Calculated properties

Crystal & Space group & Method & Elastic tensor component C$_{11}$ [GPa] & Elastic tensor component C$_{12}$ [GPa] & Elastic tensor component C$_{13}$ [GPa] & Elastic tensor component C$_{33}$ [GPa] & Highest spin moment of any atom [μ_B] \\
\hline
CaCrBr$_{6}$ & R$\bar{3}$, No. 148 & HSE06 & 33.47 & 14.54 & 15.43 & 38.29 & 3.008 \\